Computed values

| formula | system | method | remark | result |
|---|---|---|---|---|
| H loss from cyclo[CCHCH2CH(O)CHCH]* to the surface, giving cyclo[CCHCHCH(O)CHCH]* + H*, on Ru(10-15) | - | harmonic transition-state theory on rev-vdW-DF2 | this method missed its lab check on barriers | log10 k_fwd (s⁻¹) at 200 °C 9.2; log10 k_fwd (s⁻¹) at 300 °C 9.9; log10 k_fwd (s⁻¹) at 400 °C 10.3; log10(k_rev/s⁻¹) at 300 °C, per site at unit coverages 3.6 |
| cleavage of NH2* into NH* and H* on Rh(111) with 6.0 NH per nm² preadsorbed | A = 1.01 nm² | harmonic transition-state theory on optB88-vdW//rev-vdW-DF2 | the same calculation in rev-vdW-DF2 missed its lab check on clean surfaces' barriers | log10 k_fwd (s⁻¹) at 200 °C 0.7; log10 k_fwd (s⁻¹) at 300 °C 2.9; log10 k_fwd (s⁻¹) at 400 °C 4.5; log10(k_rev/s⁻¹) at 300 °C, per site at unit coverages 2.9 |
| step in which adsorbed CH2C(O)CC(CH)O and adsorbed O react to give adsorbed CH2C(O)CC(C)O and adsorbed OH on Mo(110) | - | harmonic transition-state theory on optB88-vdW//rev-vdW-DF2 | the same calculation in rev-vdW-DF2 missed its lab check on barriers | log10 of the forward rate constant in site⁻¹ s⁻¹ at 200 °C and unit coverages -1.6; log10 of the forward rate constant in site⁻¹ s⁻¹ at 300 °C and unit coverages 0.9; log10 of the forward rate constant in site⁻¹ s⁻¹ at 400 °C and unit coverages 2.6; log10(k_rev/s⁻¹) at 300 °C, per site at unit coverages 7.7 |
| dissociation of adsorbed HCl into adsorbed Cl and H on Ir(111) with 5.8 preadsorbed CO per nm² | A = 1.03 nm² | harmonic transition-state theory on RPBE//rev-vdW-DF2 | the reactant is unbound in this method, so this means little | log10 k_fwd (s⁻¹) at 200 °C 9.3; log10 k_fwd (s⁻¹) at 300 °C 9.7; log10 k_fwd (s⁻¹) at 400 °C 9.9 |